Simulation summary

Crystal & Symmetry & System & Method & Density of states within about 0.4 eV of the Fermi level [states/eV per atom] \\
\hline
CaRhAl$_{11}$ & P-1, triclinic & neutral aluminum vacancy (next to 8 Al and 2 Rh), 26-atom supercell & GGA-PBEsol & 0.374 \\